Simulation summary

amorphous In-Ga-Zn oxide (In:Ga:Zn = 1:3:6), O atom (of a hydroxyl; neighbours Zn at 2.04 Å (which has 5 O), Zn at 2.05 Å (4 O), Ga at 2.11 Å (5 O); H at 0.974 Å; 0.97 Å from the defect) at interstitial H (charge -1; as a hydroxyl; nearest metals Zn at 2.5 Å, Zn at 2.6 Å, Zn at 2.7 Å, Ga at 2.8 Å and Ga at 2.8 Å)
functional: LAK ΔSCF on r2SCAN geometries
remark: a learned potential made the glass; metals trap two of the electrons, and in HSE06 such forms are almost never as stable as charge +1; without the cell's charged background, about 0.2 eV higher per unit of positive charge
ΔBE(O 1s) relative to the O mean in the defect-free film: 1.60 eV

zinc-blende InAs (F-43m), interstitial Ta
functional: r2SCAN+rVV10
net atomic charge of Ta from Bader analysis, defect charge state +4: 1.35 e
net atomic charge of Ta from Bader analysis, defect charge state +3: 1.25 e

CH3NH(ads) → CH2NH(ads) + H(ads) on the Ru(10-15) surface
functional: RPBE//rev-vdW-DF2
remark: not checked against measurements
energy change of the surface reaction, each species adsorbed on its own: -0.03 eV

Cu(acac)2 adsorbed on Al-terminated θ-CuAl2(001) precovered with 21.9 Cu per nm², 1.83 nm² cell, acac: acetylacetonate
functional: r2SCAN+rVV10//rev-vdW-DF2
remark: the same calculation in rev-vdW-DF2 missed its lab check on clean surfaces; the surface itself rearranges; the layer rearranges into a lower form than its reference; an adsorbed state may be short-lived; it may split as it lands; a bond is so stretched that an adsorbate may be little more than its pieces; the layer is metastable
change in adsorbate binding energy from the clean surface (positive = weakened, negative = strengthened): 0.22 eV